First-principles data

At the PBEsol level, a neutral Cu monovacancy (V<sub>Cu</sub>) in Ba1 Cu2 F2 S2 Sr1 (P4mm) (32-atom supercell) (remark: doubtful) shows a total magnetic moment per cell of 0.200 Bohr magnetons and a largest local spin magnetic moment μ<sub>spin</sub> of 0.015 Bohr magnetons.